According to r2SCAN meta-GGA, sodium ozonide [No. 4] (uniaxial [001] strain of +0.5%) (remark: doubtful: the differences between the cells may be largely numerical noise or rounding; without LO-TO splitting) has an ω_max(Γ) of 1083 cm-1.
At the DFT (PBEsol) level, Ni2W [No. 71] shows an average volume per atom of 12.0 A^3/atom.
According to DFT-LDA, NbPtTa [No. 69] has a DOS within ~0.2 eV of E_F of 0.873 states/eV per atom.
According to rev-vdW-DF2, BrHIY [No. 186] has an average volume per atom of 24.2 A^3/atom.
At the DFT (PBEsol) level, Ag3FO4Se [No. 215] shows a longitudinal sound velocity v_l (polycrystalline) of 3.537 km s⁻¹, an aggregate shear-wave velocity V_S of 0.718 km s⁻¹ and a Debye temperature (elastic) of 100.4 K.
According to HSE06 hybrid DFT, Mg3SSe2 [Immm] (-2% biaxial strain in the (001) plane) has a calculated direct band gap of 2.739 eV.
At the PET-OMAD-S+D3(BJ) (machine-learned potential) level, CuInSe2 [P-4m2] (+3% biaxial strain in the (001) plane) shows a direction-averaged lattice contribution to the thermal conductivity at 300 K of 6.571 W/m-K, a lattice thermal conductivity perpendicular to the c axis at 300 K of 7.269 W/m-K, a c-axis lattice thermal conductivity at 300 K of 5.173 W/m-K and an isotropic average of the lattice thermal conductivity tensor at 300 K in the absence of isotopic disorder of 6.634 W/m-K. Experimentally, unstrained CuInSe2 (I-42d) has a thermal conductivity of 8.6 W/(m K) (273 K). Experimentally, unstrained CuInSe2 (chalcopyrite, I-42d) has a thermal conductivity of 0.09 W/(cm K) and a thermal conductivity of 0.086 W/(cm K).
At the HSE12s level, Cd5SSe5Zn [No. 146] (-0.5% (0001) biaxial strain) shows an average volume per atom of 27.1 A^3/atom.